GaSBr (Pmmn) was studied in MS2 (remark: doubtful: it includes the strain energy of another functional's geometry), where its E_f equals -0.73 eV/atom.
Within DFT (PBEsol), ScTaC2 (R-3m) is found to have an E_f of -0.76 eV/atom.
Within PET-OMAD-S+D3(BJ) (machine-learned potential), a 2D sheet of CuAlI4 (C2/m) (number of layers: 1) is found to have an E_f of -0.60 eV/atom.
InGaO3 (Pna2_1) was studied in DFT (PBE), where its E_f equals -1.64 eV/atom.
Within PBE+D3(BJ), a sheet of TiSSe (P63mc) (1 layer) is found to have an E_f of -1.03 eV/atom.
Pt6Li3Pd (Pm) was studied in PET-OMat-S (machine-learned potential), where its E_f equals -0.40 eV/atom.
Ga5As4Sb (R3m) was studied in DFT (PBEsol) (remark: doubtful: it includes the strain energy of another functional's geometry), where its E_f equals -0.26 eV/atom.
LiCoAs (P4/nmm) was studied in DFT (PBEsol) (remark: doubtful: it includes the strain energy of another functional's geometry), where its E_f equals -0.51 eV/atom.